Calculated properties

crystal  symmetry  case  functional  remark  result
intermetallic Fe2Pt2Cu5Ni  Pm, No. 6  -  r2SCAN  doubtful: it includes the strain energy of another functional's geometry  ΔEf 0.00 eV atom⁻¹
intermetallic Ag2GaAl4(11-20)  R-3m, No. 166  7.5 Å film  SevenNet-0 (machine-learned potential)  -  surface energy 0.66 J/m²